{"formula": "α-cristobalite SiO2(101) with 4.9 F per square nanometre, onto which 0.6 HF per square nanometre were added", "case": "recoil ejection of H from the surface, kick along the outward normal to the H atom, which has 1 H-O bond to the surface and is outermost, 1.63 nm² cell at 0 K", "xc": "RPBE on r2SCAN geometries", "remark": "not checked against measurements", "rigid dissociation energy for loss of neutral H (no atoms relaxed) [eV]": 5.42}
{"formula": "a-In-Ga-O (cation ratio In:Ga = 1:2)", "case": "Ga atom (bonded to 4 O at 1.84 to 1.88 Å), defect-free, quenched sample 6", "xc": "r2SCAN", "remark": "such values missed their lab check; a learned potential made the glass", "C_Q (e²qQ/h) of ⁷¹Ga [MHz]": -18.1, "quadrupole asymmetry parameter η": 0.34}
{"formula": "diamond cubic silicon", "sg": "Fd-3m, No. 227", "case": "Li interstitial defect paired with a substitutional Pt dopant (Li_i–Pt_Si), net spin 0 μB at charge +1 and 1 μB at charge 0", "xc": "DD-r2SCAN", "remark": "the spin is unsure; such values missed their lab check", "reorganisation energy λ for q = +1, starting at the q = 0 equilibrium geometry [eV]": 0.10, "Huang-Rhys parameter for charge state +1, from the relaxed geometry of charge state 0": 5.0, "effective phonon energy at charge +1, +1/0 configuration coordinate [meV]": 19, "reorganisation energy λ for q = 0, starting at the q = +1 equilibrium geometry [eV]": 0.09, "Huang-Rhys parameter for charge state 0, from the relaxed geometry of charge state +1": 5.0, "effective phonon energy at charge 0, +1/0 configuration coordinate [meV]": 19}
{"formula": "interstitial H near the interface of amorphous Al2O3 on SnO(001)", "case": "4.9 Å into the amorphous Al2O3 from interface 2, bonded to 1 O at charge +1, bonded to 2 Al at charge -1, Fermi level at the VBM of SnO, against H2 molecules", "xc": "r2SCAN+rVV10", "remark": "one site in one model; its depth differs with its charge; not checked against measurements", "formation energy of the -1 charge state [eV]": 1.04}
{"formula": "bare MgO(100)", "case": "one impact of a neutral 25 eV Ar atom, incident along the normal, on a line that passes 1.09 Å from O at the top and 1.11 Å from Mg at the top, slab at 0 K, at the moment of the greatest force on the projectile", "xc": "r2SCAN molecular dynamics", "remark": "the total energy wasn't well conserved; one trajectory, not a mean", "projectile kinetic energy [eV]": 9.36}
{"formula": "NH2 adsorbed on 4H-SiC(000-1), with one H on each top C atom", "case": "coverage 1.02 per nm², intact", "xc": "r2SCAN+rVV10", "remark": "at best metastable, as a reacted form is lower in r2SCAN+rVV10; a bond of the surface opens", "deformation energy of the substrate [eV]": 4.05, "deformation energy of the adsorbate [eV]": 0.02, "adsorbate-surface interaction energy relative to the deformed fragments [eV]": -4.59, "non-local dispersion part of the adsorption energy [eV]": -0.07, "ΔZPE_ads [eV]": 0.19, "largest harmonic wavenumber of the adsorbed species [cm^-1]": 3586}
{"formula": "Langmuir–Hinshelwood step BH3* + Cl* → BH2* + HCl* on the (111) surface of Ir precovered with 7.8 Cl per nm²", "case": "1.03 nm² cell", "xc": "harmonic transition-state theory on r2SCAN+rVV10//rev-vdW-DF2", "remark": "the same calculation in rev-vdW-DF2 missed its lab check on clean surfaces' barriers; the layer rearranges into a higher form than its reference, and a lower one may exist; an adsorbed state may be short-lived; the search may have missed a lower arrangement of the layer; further bonds break past the saddle", "base-10 logarithm of the per-site reverse rate constant in s⁻¹ at 300 °C and unit coverages": 4.8}
{"formula": "CuCl2 in its bulk form", "sg": "C2/m", "case": "etch reaction CuCl2(s) + 2 CH3SH(g) → Cu(SCH3)2(g) + 2 HCl(g)", "xc": "RPBE//r2SCAN+rVV10", "remark": "only r2SCAN+rVV10 has a lab check's verdict", "ΔE_overall per atom removed [eV]": 0.51}
{"formula": "bare molybdenum (110) substrate", "case": "gain peak (mostly the umbrella of CH3 bonded to N) in the infrared difference spectrum (after less before, reacting groups only, field normal to the surface, 20 cm-1 line width) of the step NMe2* → NMe* + CH3* (earlier: NMe2 is adsorbed alone), 1.1 nm² cell", "xc": "r2SCAN+rVV10", "remark": "such values missed their lab check in r2SCAN+rVV10; the product may have lower forms", "ω_harm [cm^-1]": 1415}
{"formula": "monoclinic HfO2(-111) hydroxylated to 2.3 bridged and 2.3 terminal OH groups/nm²", "case": "C atom (bonded to 3 H and C; one of 2 alike) of intact adsorbed acetylacetone (enol), coverage 0.76 per nm²", "xc": "r2SCAN ΔSCF on r2SCAN+rVV10 geometries", "remark": "not checked against measurements; at best metastable, as a reacted form is lower; a bond of the surface opens", "core-level C 1s binding-energy shift relative to C bonded to 3 H and C in gaseous Hacac, a mean over 2 such atoms [eV]": -1.40, "initial-state part of the C 1s shift (relative to C bonded to 3 H and C in gaseous Hacac, a mean over 2 such atoms) [eV]": -0.26, "final-state (screening) part of the C 1s shift (relative to C bonded to 3 H and C in gaseous Hacac, a mean over 2 such atoms) [eV]": -1.14}
{"formula": "(100)-oriented copper with 7.9 × 10¹⁴ chlorine atoms/cm² added to its bare surface", "case": "recoil ejection of Cl from the surface, kick along the outward normal to the Cl atom, which has 4 Cl-Cu bonds to the surface and is outermost, 1.01 nm² cell at 0 K", "xc": "r2SCAN", "mean d_Cl-Cu to the surface prior to the kick [Å]": 2.44, "net atomic charge from Bader analysis of the Cl atom about to be kicked [e]": -0.53, "mean partial charge from Bader analysis on the copper attached to it before momentum transfer [e]": 0.25}
{"formula": "beta-Si3N4", "sg": "P63/m", "case": "C on Si's site next to Ge on Si's site, charge +1, spin 1/2, about C1 symmetry, nucleus: N with 2 Si at 1.72 to 1.73 Å, with the most spin", "xc": "HSE06", "¹⁴N HFC principal value A_ii (lowest in magnitude) [MHz]": -12.2, "¹⁴N A-tensor eigenvalue of intermediate magnitude [MHz]": -13.0, "largest-magnitude principal value of the ¹⁴N hyperfine tensor [MHz]": 99.1, "core-polarization contribution to the ¹⁴N isotropic hyperfine coupling constant [MHz]": -36.9}
{"formula": "clean amorphous Al2O3 surface", "case": "ligand transfer O* + PCl3 → O-PCl2* + Cl*, which hands Cl to a top Al atom (originally bonded to 3 O), 1.11 nm² cell", "xc": "r2SCAN+rVV10", "remark": "not checked against measurements; one patch of a glass that a learned potential made", "binding energy of the reactant on the surface before reaction (negative if bound) [eV]": -0.80, "E(product) − E(separated reactants) [eV]": -2.28, "product energy relative to the isolated reactants, at the most favourable site found [eV]": -2.54}
{"formula": "the reaction SiH4* → SiH3* + H* on Si-terminated NiSi2(111) precovered with 13.0 Ni per nm²", "case": "1.15 nm² cell", "xc": "r2SCAN+rVV10//rev-vdW-DF2", "remark": "the same calculation in rev-vdW-DF2 missed its lab check on clean surfaces' barriers; it binds differently on the clean surface", "coverage-induced shift of the transition-state energy from its clean-surface value, both relative to the gas phase [eV]": -2.36}
{"formula": "Br:CdS in the wurtzite (P6₃mc) phase at [Br] = 1.2×10²¹ cm⁻³ (6.25% of the S sites)", "case": "periodic array of neutral dopants, at the undoped r2SCAN+rVV10 lattice, no spin-orbit coupling", "xc": "HSE06 on r2SCAN geometries", "remark": "not checked against measurements", "rigid-band E_F − E_CBM of the pure host at equal electron concentration [eV]": 1.377, "N(E_F) of the undoped host with rigid bands filled to the same electron concentration [per eV per cm³]": 2.2e+21}
{"formula": "hexagonal gallium(III) nitride", "case": "native Ga interstitial paired with B at the Ga position (Ga_i–B_Ga), charge 0, spin 1/2, about Cs symmetry, nucleus: N with 1 B at 1.32 Å and 2 Ga at 1.88 Å, with the most spin", "xc": "r2SCAN on HSE06 geometries", "remark": "the sign means little, as η is near 1", "¹⁴N quadrupole coupling constant e²qQ/h [MHz]": -3.03}